Computed values

r²SCAN+U gives Zn2CoWO6 (space group R3) (at 300 K) a κ_lat of 2.6 W m-1 K-1, a lattice contribution to thermal conductivity in the isotopically pure limit of 2.6 W m-1 K-1, a κ_lat (grain size 100 nm) of 2.1 W m-1 K-1, a thermal diffusivity due to phonons of 0.85 mm²/s, an isochoric heat capacity per unit volume of 3.02 MJ/(m³ K) and a heat-capacity-weighted anharmonic phonon linewidth as a percentage of frequency of 5.2.
r²SCAN+rVV10 gives InSbS (space group #12) (T = 600 K) a κ_L,a of 0.81 W m-1 K-1, a b-direction phonon thermal conductivity k_ph of 4.3 W m-1 K-1 and a lattice thermal conductivity κ_l in the c direction of 1.3 W m-1 K-1.
DFT (r2SCAN) predicts that GaCuTeS (space group #24) (T = 300 K) has a κ_lat of 5.5 W m-1 K-1, a lattice contribution to thermal conductivity in the isotopically pure limit of 5.6 W m-1 K-1, a κ_lat (grain size 100 nm) of 2.7 W m-1 K-1, a thermal diffusivity due to phonons of 3.2 mm²/s, an isochoric heat capacity per unit volume of 1.71 MJ/(m³ K) and a heat-capacity-weighted anharmonic phonon linewidth as a percentage of frequency of 2.9.
DFT (r2SCAN) predicts that Y3AgO6 (space group P-1) (at 300 K) has a κ_lat of 9.8 W m-1 K-1, a lattice contribution to thermal conductivity in the isotopically pure limit of 9.8 W m-1 K-1, a κ_lat (grain size 100 nm) of 5.3 W m-1 K-1, a thermal diffusivity due to phonons of 4.0 mm²/s, an isochoric heat capacity per unit volume of 2.46 MJ/(m³ K) and a heat-capacity-weighted anharmonic phonon linewidth as a percentage of frequency of 2.2.
DFT (r2SCAN) gives Al2Ru (space group #139) (T = 600 K) a κ_L,a of 11 W m-1 K-1, a b-direction phonon thermal conductivity k_ph of 11 W m-1 K-1 and a lattice thermal conductivity κ_l in the c direction of 11 W m-1 K-1.
r²SCAN+rVV10 predicts that Ge2S5 (space group #2) (T = 300 K) has a κ_lat of 0.90 W m-1 K-1, a lattice contribution to thermal conductivity in the isotopically pure limit of 0.91 W m-1 K-1, a κ_lat (grain size 100 nm) of 0.71 W m-1 K-1, a thermal diffusivity due to phonons of 0.62 mm²/s, an isochoric heat capacity per unit volume of 1.45 MJ/(m³ K) and a heat-capacity-weighted anharmonic phonon linewidth as a percentage of frequency of 1.7.
r²SCAN+rVV10 gives PdK2BrCl3 (space group #38) (T = 300 K) a κ_L,a of 0.69 W m-1 K-1, a b-direction phonon thermal conductivity k_ph of 0.85 W m-1 K-1 and a lattice thermal conductivity κ_l in the c direction of 0.78 W m-1 K-1.
DFT (r2SCAN) gives Fe2Nd2O3Se2 (space group #139) (T = 300 K) a κ_L,a of 5.5 W m-1 K-1, a b-direction phonon thermal conductivity k_ph of 5.5 W m-1 K-1 and a lattice thermal conductivity κ_l in the c direction of 1.2 W m-1 K-1.
r²SCAN+rVV10 gives InZnGeAs3 (space group #8) (T = 600 K) a κ_L,a of 5.9 W m-1 K-1, a b-direction phonon thermal conductivity k_ph of 6.9 W m-1 K-1 and a lattice thermal conductivity κ_l in the c direction of 5.6 W m-1 K-1.
r²SCAN+rVV10 predicts that InGeTe3 (space group R-3) (at 600 K) has a κ_L,a of 1.1 W m-1 K-1, a b-direction phonon thermal conductivity k_ph of 1.1 W m-1 K-1 and a lattice thermal conductivity κ_l in the c direction of 0.37 W m-1 K-1.
r²SCAN+U predicts that IrNiSbO6 (space group #102) (T = 300 K) has a κ_lat of 30 W m-1 K-1, a lattice contribution to thermal conductivity in the isotopically pure limit of 31 W m-1 K-1, a κ_lat (grain size 100 nm) of 14 W m-1 K-1, a thermal diffusivity due to phonons of 11 mm²/s, an isochoric heat capacity per unit volume of 2.77 MJ/(m³ K) and a heat-capacity-weighted anharmonic phonon linewidth as a percentage of frequency of 0.72.
DFT (r2SCAN) predicts that Sr2MgB2O6 (space group #12) (T = 300 K) has a κ_L,a of 4.8 W m-1 K-1, a b-direction phonon thermal conductivity k_ph of 4.9 W m-1 K-1 and a lattice thermal conductivity κ_l in the c direction of 3.7 W m-1 K-1.
DFT (r2SCAN) predicts that SrAlSiN3 (space group P21) (at 300 K) has a κ_L,a of 19 W m-1 K-1, a b-direction phonon thermal conductivity k_ph of 19 W m-1 K-1 and a lattice thermal conductivity κ_l in the c direction of 18 W m-1 K-1.
r²SCAN+rVV10 predicts that NdSe2 (space group P21/c) (at 300 K) has a κ_L,a of 2.4 W m-1 K-1, a b-direction phonon thermal conductivity k_ph of 2.6 W m-1 K-1 and a lattice thermal conductivity κ_l in the c direction of 2.3 W m-1 K-1.
DFT (r2SCAN) gives YBi2O4I (space group P4/mmm) (at 300 K) a κ_lat of 6.0 W m-1 K-1, a lattice contribution to thermal conductivity in the isotopically pure limit of 6.0 W m-1 K-1, a κ_lat (grain size 100 nm) of 4.6 W m-1 K-1, a thermal diffusivity due to phonons of 3.1 mm²/s, an isochoric heat capacity per unit volume of 1.93 MJ/(m³ K) and a heat-capacity-weighted anharmonic phonon linewidth as a percentage of frequency of 2.9.
r²SCAN+rVV10 gives CdAlBiTe (space group R3m) (at 300 K) a κ_lat of 6.2 W m-1 K-1, a lattice contribution to thermal conductivity in the isotopically pure limit of 6.2 W m-1 K-1, a κ_lat (grain size 100 nm) of 3.1 W m-1 K-1, a thermal diffusivity due to phonons of 5.2 mm²/s, an isochoric heat capacity per unit volume of 1.19 MJ/(m³ K) and a heat-capacity-weighted anharmonic phonon linewidth as a percentage of frequency of 1.1.
r²SCAN+U predicts that Cu2GaCrO4 (space group P-3m1) (at 600 K) has a κ_L,a of 14 W m-1 K-1, a b-direction phonon thermal conductivity k_ph of 14 W m-1 K-1 and a lattice thermal conductivity κ_l in the c direction of 21 W m-1 K-1.
r²SCAN+U predicts that Mg30ZnFeO32 (space group P4/mmm) (at 600 K) has a κ_lat of 13 W m-1 K-1, a lattice contribution to thermal conductivity in the isotopically pure limit of 13 W m-1 K-1, a κ_lat (grain size 100 nm) of 7.9 W m-1 K-1, a thermal diffusivity due to phonons of 3.2 mm²/s, an isochoric heat capacity per unit volume of 4.10 MJ/(m³ K) and a heat-capacity-weighted anharmonic phonon linewidth as a percentage of frequency of 2.4.
r²SCAN+U gives PuNiSrO6 (space group #15) (T = 300 K) a κ_L,a of 5.2 W m-1 K-1, a b-direction phonon thermal conductivity k_ph of 5.0 W m-1 K-1 and a lattice thermal conductivity κ_l in the c direction of 3.4 W m-1 K-1.
DFT (r2SCAN) gives scheelite-type CaSeO4 (T = 600 K) a κ_lat of 2.3 W m-1 K-1, a lattice contribution to thermal conductivity in the isotopically pure limit of 2.3 W m-1 K-1, a κ_lat (grain size 100 nm) of 2.1 W m-1 K-1, a thermal diffusivity due to phonons of 0.76 mm²/s, an isochoric heat capacity per unit volume of 3.03 MJ/(m³ K) and a heat-capacity-weighted anharmonic phonon linewidth as a percentage of frequency of 3.6.
r²SCAN+rVV10 predicts that Gd2BaS4 (space group #62) (T = 300 K) has a κ_L,a of 2.1 W m-1 K-1, a b-direction phonon thermal conductivity k_ph of 5.0 W m-1 K-1 and a lattice thermal conductivity κ_l in the c direction of 2.6 W m-1 K-1.
r²SCAN+rVV10 gives ZrCa6Se8 (space group #225) (T = 600 K) a κ_lat of 2.4 W m-1 K-1, a lattice contribution to thermal conductivity in the isotopically pure limit of 2.4 W m-1 K-1, a κ_lat (grain size 100 nm) of 1.9 W m-1 K-1, a thermal diffusivity due to phonons of 1.6 mm²/s, an isochoric heat capacity per unit volume of 1.52 MJ/(m³ K) and a heat-capacity-weighted anharmonic phonon linewidth as a percentage of frequency of 2.8.
r²SCAN+rVV10 gives Gd2TeS2 (space group #164) (T = 300 K) a κ_lat of 3.7 W m-1 K-1, a lattice contribution to thermal conductivity in the isotopically pure limit of 3.8 W m-1 K-1, a κ_lat (grain size 100 nm) of 2.6 W m-1 K-1, a thermal diffusivity due to phonons of 2.6 mm²/s, an isochoric heat capacity per unit volume of 1.45 MJ/(m³ K) and a heat-capacity-weighted anharmonic phonon linewidth as a percentage of frequency of 1.5.
r²SCAN+rVV10 gives Zr6Ba2BCl17 (space group #87) (T = 300 K) a κ_L,a of 0.63 W m-1 K-1, a b-direction phonon thermal conductivity k_ph of 0.63 W m-1 K-1 and a lattice thermal conductivity κ_l in the c direction of 0.79 W m-1 K-1.